DFT results

We ran r2SCAN+U on Cu3Nb7O19 (copper niobium oxide) [C2] and found that its mass density is 5.49 g/cc and its signed distance to the hull of all other phases (positive above) is 30 meV/atom.